When hexagonal MnNbAl (space group P6_3/mmc) (fixed TiNbAl cell) is calculated with HSEsol (remark: doubtful), the DOS within ~0.2 eV of EF is 0.478 states/eV per atom.
We ran vdW-DF2 on tetragonal Rb2K2OBr2 (space group I4/mmm) and found that its formation energy is -1.78 eV per atom.
We ran DFT-PBEsol on Sn4Se3Te (space group Cmmm) and found that its calculated band gap is 0.00 eV.
We ran DD-RSH-CAM on rhombohedral BaGa2B2O7 (space group R32) (fixed SrGa2B2O7 cell) and found that its calculated band gap is 8.64 eV.
We ran DFT-PBEsol on Lu2AsBi (space group R-3m) (+2.4% biaxial strain in the (0001) plane) and found that its lowest optical phonon frequency at Γ (imaginary shown as negative) is 84.51 cm^-1.
When trigonal ZrSnTe4 (space group P3m1) is calculated with r²SCAN+D3(BJ), the DOS within ~0.2 eV of EF is 0.248 states/eV per atom.
When tetragonal Pt8NiAu (space group P4/m) is calculated with DFT-PBEsol (remark: doubtful), the net spin moment is 0.15 μ_B/atom.
When tetragonal BaCoPtP2 (space group I-4m2) is calculated with DFT-PBEsol, the lowest optical phonon frequency at Γ (imaginary shown as negative) is 80.18 cm^-1.
We ran DFT-r2SCAN on tetragonal Ti2Ag (space group I4/mmm) and found that its intrinsic resistivity at 300 K is 21.6 μΩ-cm.
When tetragonal KLi2F3 (space group I4/mmm) is calculated with DFT (LDA), the average electron effective mass is 0.61 m_0.
We ran DFT-PBEsol on HfTa2AlC4 (space group Pmmm) and found that its elastic-constant Debye temperature TD is 607.7 K.
We ran DFT-r2SCAN on WRuCoNi (space group Pmmm) (+1% biaxial strain in the (001) plane) and found that its lowest optical phonon frequency at Γ (imaginary shown as negative) is 128.0 cm^-1.